First-principles data

the gas-phase protolysis ScCl3 + CH3CH(CH3)OH → Sc(CH3CH(CH3)O)Cl2 + HCl | collision-limit rate theory on PBE0-D3(BJ)//ωB97X-D3(BJ) (remark: the same calculation in ωB97M-V missed its lab check on rates; no saddle was found, and the real rate may be far lower; the pair may be trapped as a complex) | upper bound on log10(k∞/cm³ molecule⁻¹ s⁻¹) at 100 °C: -11.7 | upper bound on log10(k∞/cm³ molecule⁻¹ s⁻¹) at 200 °C: -11.5 | upper bound on log10(k∞/cm³ molecule⁻¹ s⁻¹) at 300 °C: -11.3 | upper bound on log10(k∞/cm³ molecule⁻¹ s⁻¹) at 400 °C: -11.1
Cu(100) with one Cu atom 3.6 Å below the surface replaced by In | r2SCAN+rVV10 on rescaled rev-vdW-DF2 geometries (remark: the same calculation in rev-vdW-DF2 missed its lab check on pure metals) | energy change on replacing one copper atom with indium drawn from gaseous InH3 less 3/2 H2, the removed atom going to solid copper: -1.69 eV | E_segr from a like site at 5.4 Å depth to this site (negative if exothermic): 0.01 eV
scission of CH2CCHCCH2* into CH2CCHCCH* and H* on the (011) face of PtSi terminated by Si (axes b < a < c) | harmonic transition-state theory on rev-vdW-DF2 (remark: this method missed its lab check on barriers) | decadic logarithm of the forward rate coefficient in s⁻¹ at 200 °C: -0.1 | decadic logarithm of the forward rate coefficient in s⁻¹ at 300 °C: 2.0 | decadic logarithm of the forward rate coefficient in s⁻¹ at 400 °C: 3.6 | log10 of the reverse rate coefficient in s⁻¹ per surface site at 300 °C, for unit coverages of the reacting species: -0.2
gaseous ScF, name: scandium monofluoride | binary-encounter-Bethe (BEB) theory on Hartree-Fock orbitals with an ωB97M-V threshold (remark: not checked against measurements; its ionization threshold is unsure; Hartree-Fock's electronic state may differ from DFT's; spin-contaminated) | electron-impact TICS at 8 eV: 0.619 Å² | electron-impact TICS at 10 eV: 1.39 Å² | electron-impact TICS at 12 eV: 2.00 Å² | electron-impact TICS at 15 eV: 2.62 Å² | electron-impact TICS at 20 eV: 3.52 Å² | electron-impact TICS at 30 eV: 4.49 Å²
hexagonal ZnO (P63mc) with Ca substituting for 2.78% of the Zn atoms (1.2×10²¹ cm⁻³), neutral dopants in a periodic supercell, undoped r2SCAN lattice parameters, without SOC | TASK on r2SCAN geometries (remark: the same calculation in HSE06 missed its lab check) | calculated doping-induced band gap change between the host-like band edges: 0.092 eV
pre-reactive complex for the protonolysis reaction TiI4 + N2H4 → Ti(NH2NH)I3 + HI in the gas phase, multiplicity: singlet | PBE0-D3(BJ)//ωB97X-D3(BJ) (remark: not checked against measurements) | ΔH(298 K) relative to separated reactants: -85.1 kJ/mol
a-SiN:H with 20 at.% H (Si44N62H26 model), reaction Si-H + CH3OH → Si-OCH3 + H2 of one molecule with one Si-H bond, at one 1.48 Å bond picked for a low transition state, with the attacked Si bonded to 1 H and 3 N, and the leaving H to 1 Si, in the product | r2SCAN+rVV10 (remark: the glass is a bond-switching model) | distance from the molecule-derived O to the attacked Si site: 1.63 angstrom
CH3C(O)CHCCH2(ads) on NiSi2(111) with Si termination | rev-vdW-DF2 | smallest bond length between C of the adsorbate and Si of the surface: 1.88 angstrom | smallest bond length between C of the adsorbate and Ni of the surface: 2.13 angstrom | smallest bond length between O of the adsorbate and Si of the surface: 1.69 angstrom | maximum C-C bond length within the adsorbate: 1.54 angstrom | d_C–O of the adsorbed species: 1.38 angstrom